First-principles data

According to HISS, the Zr-Cr-W compound Zr10CrW (space group P-1, No. 2) has a density of states within about 0.4 eV of the Fermi level of 0.915 states/eV per atom.